DFT results

LAK on r2SCAN geometries run on amorphous InGaZnO4, O atom (bonded to 1 In, 1 Ga and 1 Zn; 3.97 Å from the defect) at interstitial H (charge -1; as H on metal; nearest metals In at 1.8 Å, In at 2.0 Å, Ga at 2.7 Å, Zn at 2.7 Å and Zn at 3.0 Å) (remark: such values missed their lab check; a learned potential made the glass; usually not the lowest form at this charge; includes a lasting rearrangement of the glass) finished: ¹⁷O quadrupolar coupling constant C_Q = 3.89 MHz